compound, symmetry, case, functional, remark, lowest zone-center optical phonon frequency (negative if imaginary) [cm-1]
CoMn2Sn, F-43m, biaxially strained by +2% in the (111) plane, DFT (PBEsol), doubtful, 177.0
GeHfSe4, I4_1/a, -, DFT (r2SCAN), -, 56.00